Computed values

When PrZnSbO (space group P4/nmm, tetragonal) is calculated with r2SCAN (remark: doubtful: the cell isn't fully relaxed), the largest spin moment on one atom is 1.911 μB.
When a neutral Ru vacancy (next to 1 Ag, 9 Al and 4 Ru) in Ru2NiAgAl6 (space group Amm2) (30-atom cell, from the pure elements) is calculated with OFR2 (remark: doubtful: it includes the strain energy of another functional's geometry), the defect formation energy is 1.9 eV.